First-principles data

Within r²SCAN+rVV10, Al2Si2O5(OH)4 in P1 is found to have a conduction-band effective mass of 0.49 m0.